- amorphous InGaZnO4 with 6.9 OH per nm², Cl atom (bonded to Zn; accepting 2 H bonds from O) of intact adsorbed ZnCl2, coverage 0.86 per nm²: r2SCAN+rVV10 (remark: one small patch, and a learned potential made the glass; the surface is metastable, as it has a lower form; a bond of the surface opens) bond distance R(Cl–Zn) 2.23 Å, minimum H-to-acceptor distance in H-bonds accepted from oxygen donors 2.11 Å, vertical distance above the highest heavy atom of the adsorbate-free surface 0.4 Å
- hydroxylated (0001) surface of wurtzite ZnO with 5.6 bridging OH groups per nm², Cl atom (bonded to Zn of the surface) of reacted SiMe3Cl (split into C3H9Si (on O) and Cl (on Zn)), adsorption density 0.92 nm⁻²: r2SCAN+rVV10 (remark: the slab has an unscreened polarization field; other products may be lower) bond length between adsorbate Cl and surface Zn 2.40 Å, vertical distance above the highest heavy atom of the adsorbate-free surface 0.6 Å
- gaseous zinc dichloride (ZnCl2), Cl atom (bonded to Zn; one of 2 alike), isolated, in vacuum: r2SCAN+rVV10 bond distance R(Cl–Zn) 2.05 Å